First-principles data

| crystal | space group | system | theory | remark | result |
|---|---|---|---|---|---|
| MoGaO3 | C2/c, no. 15 | (110) surface, t_film = 13.4 Å | HISS | not the ground state | calculated bandgap 2.78 eV |
| CaLaPd2As2 | P-3m1 | neutral As vacancy, 24-atom cell, from the pure elements | r²SCAN | - | E_f 3.25 eV |
| Co | - | (0001)-oriented film, roughly 15 Å in thickness, outermost Co sites occupied by Ni | GGA-PBEsol | - | mean NN distance 2.302 Å; thickness between the outermost atoms 13.28 Å; distance from a substituent to the closest unsubstituted atom of the slab 2.377 Å |
| InGa3AsSb3 | Pmm2, no. 25 | - | HSE | - | calculated widest band gap in the vicinity of the Fermi level 0.350 eV; calculated E_gap (HOMO-LUMO) 0.350 eV |
| YNi2Cu4 | - | (101) film, about 8 Å thick (on the ordered crystal's own axes), with Ag for the outermost Cu | GGA-PBEsol | - | mean NN distance 2.432 Å; thickness between the outermost atoms 6.887 Å; distance from a substituent to the closest unsubstituted atom of the slab 2.543 Å |
| Ag2Cu3 | I4/mmm | - | LDA | - | calculated bandgap 0.00 eV |
| Mg2Ni3As | P6_3/mmc, no. 194 | In-for-Mg substitution, site fraction 1/12 | HISS | - | near-Fermi-level density of states (DOS, window half-width ≈ 0.4 eV) 0.343 states/eV per atom |
| Sc2ZrAl6 | P6/mmm, no. 191 | (10-10) surface, t_film = 6.6 Å | r²SCAN | - | near-Fermi-level density of states (DOS, window half-width ≈ 0.2 eV) 0.543 states/eV per atom |
| Mg6InAl | P4/mmm, no. 123 | - | r2SCAN+rVV10 | - | near-Fermi-level density of states (DOS, window half-width ≈ 0.4 eV) 0.395 states/eV per atom |
| ScCo4Al | F-43m | Ga substituting for Co, 1 in 16 | PBEsol+DMFT | - | largest screened d-shell local moment in the paramagnetic phase 0.425 Bohr magnetons; largest instantaneous d-shell magnetic moment 1.487 Bohr magnetons |
| Ag5F4Br | I4/m | (100) surface, 7.8 Å film | GGA-PBEsol | doubtful: the cells may differ in a second way, such as a distortion that only some of them made, so their differences needn't come from the stated change | calculated bandgap 0.47 eV |
| LaRuPd2Al4 | R-3m, no. 166 | neutral La vacancy, 32-atom simulation cell | HSE | - | near-Fermi-level density of states (DOS, window half-width ≈ 0.4 eV) 0.288 states/eV per atom |
| Ni2AgIn | P-3m1, no. 164 | - | r²SCAN | - | lattice constant a 5.097 Å; lattice constant c 8.727 Å |
| V2AlC MAX phase | - | Br-for-C substitution, site fraction 1/8 | HSE | - | near-Fermi-level density of states (DOS, window half-width ≈ 0.4 eV) 0.441 states/eV per atom |
| Ca2Pd4SnSi3 | P-4m2, no. 115 | Ga-for-Si substitution (5-fold site), site fraction 1/12 | GGA-PBEsol | - | near-Fermi-level density of states (DOS, window half-width ≈ 0.4 eV) 0.474 states/eV per atom |
| GaAl2AsSb2 | Cm | (010) surface, 8.5 Å film | N12 | - | electron affinity (EA) 3.93 eV |
| SnGeSeTe | R3m, no. 160 | - | HSE06@PBE | - | calculated widest band gap in the vicinity of the Fermi level 0.666 eV; calculated E_gap (HOMO-LUMO) 0.666 eV |
| AlZrTaO6 | P42nm | - | GGA-PBEsol | - | softest optical mode frequency at q = 0 (negative if unstable) 45.16 cm-1 |
| Co3Zn | P-6m2, no. 187 | - | r2SCAN+rVV10 | - | near-Fermi-level density of states (DOS, window half-width ≈ 0.2 eV) 0.810 states/eV per atom; Fermi-surface average of v_F 2.847 10⁵ m/s; spin polarization near E_F -64.81 %; max. atomic spin moment m_s 1.928 Bohr magnetons |
| Sn3Ge9Si2 | P1 | neutral Ge vacancy (site 4 of 9), 28-atom cell, from the pure elements | HSE | doubtful: it includes the strain energy of another functional's geometry | E_f 2.64 eV |
| FeCl4 | Cmmm, no. 65 | neutral Fe vacancy, 40-atom simulation cell | SCAN+rVV10 | - | calculated E_gap (HOMO-LUMO) 0.000 eV |
| In3Ga3Al2P8 | P-4, no. 81 | neutral antisite P on the Ga sublattice (site 2 of 2), 32-atom simulation cell | r²SCAN | - | average outward displacement of the defect's nearest neighbors 0.010 Å; maximum change in position of a host atom 0.044 Å |
| CoAsO4 | Imma, no. 74 | (110) surface, t_film = 6.0 Å | HSE12 | - | ionization energy 8.20 eV |
| AuAg2Sn | P4/mmm, no. 123 | neutral Ag vacancy, 32-atom supercell, referenced to the pure elements | vdW-DF-cx | doubtful: it includes the strain energy of another functional's geometry | E_f 0.68 eV |